DFT results

Task: estimate the HSE06 hybrid DFT result for CdSnI4 (space group P2/m) (carriers: holes).
Answer: minimum vertical separation between the two highest valence bands near the VBM (HSE06) 0.89 eV and in-plane averaged mh* at the HSE06 level 1.019 m_e